Calculated properties

DFT (r2SCAN) gives Hf2ZrCN2 (I4/mmm) a resistivity from phonons at 300 K (in the basal plane) of 11.75 μΩ cm, a resistivity from phonons at 300 K (along c) of 24.67 μΩ cm, an electron-phonon coupling constant λ of 0.488 and an electrons' mean free path at 300 K of 8.483 nm.

DFT (r2SCAN) predicts that ScTiZn (P4/nmm) has a resistivity from phonons at 300 K (in the basal plane) of 42.38 μΩ cm, a resistivity from phonons at 300 K (along c) of 121.9 μΩ cm, an electron-phonon coupling constant λ of 0.332 and an electrons' mean free path at 300 K of 3.583 nm.

DFT (r2SCAN) gives LuYRu2Si2 (P4mm) a resistivity from phonons at 300 K (in the basal plane) of 43.07 μΩ cm, a resistivity from phonons at 300 K (along c) of 44.60 μΩ cm, an electron-phonon coupling constant λ of 0.426 and an electrons' mean free path at 300 K of 4.041 nm.

DFT (r2SCAN) predicts that ZrIr2Zn (P4/mmm) has a resistivity from phonons at 300 K (in the basal plane) of 11.54 μΩ cm, a resistivity from phonons at 300 K (along c) of 7.397 μΩ cm, an electron-phonon coupling constant λ of 0.139 and an electrons' mean free path at 300 K of 24.35 nm.

DFT (r2SCAN) predicts that TiNb2Ta2N5 (P3m1) has a resistivity from phonons at 300 K (in the basal plane) of 34.01 μΩ cm, a resistivity from phonons at 300 K (along c) of 199.0 μΩ cm, an electron-phonon coupling constant λ of 0.431 and an electrons' mean free path at 300 K of 11.71 nm.

DFT-PBEsol predicts that NiAuSn2 (P-3m1) has a resistivity from phonons at 300 K (in the basal plane) of 8.638 μΩ cm, a resistivity from phonons at 300 K (along c) of 19.45 μΩ cm, an electron-phonon coupling constant λ of 0.417 and an electrons' mean free path at 300 K of 11.44 nm.

DFT-PBEsol predicts that Zr2CuSb3 (P-4m2) has a resistivity from phonons at 300 K (in the basal plane) of 32.49 μΩ cm, a resistivity from phonons at 300 K (along c) of 127.0 μΩ cm, an electron-phonon coupling constant λ of 0.454 and an electrons' mean free path at 300 K of 4.968 nm.

DFT (r2SCAN) predicts that RuCoNiAl3 (P4mm) (-1% isotropic strain within the (001) plane) has a resistivity from phonons at 300 K (in the basal plane) of 8.606 μΩ cm, a resistivity from phonons at 300 K (along c) of 9.562 μΩ cm, an electron-phonon coupling constant λ of 0.148 and an electrons' mean free path at 300 K of 24.15 nm.